Crystal & Symmetry & Theory & Average nearest-neighbor distance around At (CN = 3) [Å] & Average nearest-neighbor distance around I (CN = 3) [Å] \\
\hline
Pb$_{4}$AtI$_{7}$ & Cm, no. 8 & r2SCAN+rVV10 & 3.300 & 3.238 \\